a-InGaZnO4 obtained at a quenching rate of 270 K ps⁻¹, O atom (bonded to 1 In and 3 Zn; 2.96 Å from the defect) at an O vacancy (charge 0; the missing O was bonded to 1 In, 1 Ga and 2 Zn; nearest metals Zn at 1.8 Å, Ga at 1.9 Å, In at 2.0 Å, Zn at 2.5 Å and Zn at 3.7 Å) by DFT (r2SCAN) (remark: such values missed their lab check; a learned potential made the glass; the sign means little, as η is near 1) => electric quadrupole coupling constant C_Q of the O-17 nucleus 1.28 MHz, ηQ 0.95